With r²SCAN shifted to the HSE06 gap, we obtain for CuSc₂InS₄ (Cmcm, no. 63) a n (E ∥ a, λ = 589 nm) of 3.52, a real part of the refractive index for E ∥ b at 589 nm of 3.18 and an index of refraction along c at a wavelength of 589 nm of 3.47.
Calculations on Zr₂Cu₂Sn (P4/mbm, no. 127) with DFT-r2SCAN yield a cell volume per atom of 18 Å³ per atom.